formula, space group, functional, remark, formation energy [eV/atom]
ordered IrSn0.5Ge0.5Se4, "P-1, No. 2", DFT-LDA, doubtful: it includes the strain energy of another functional's geometry, -0.29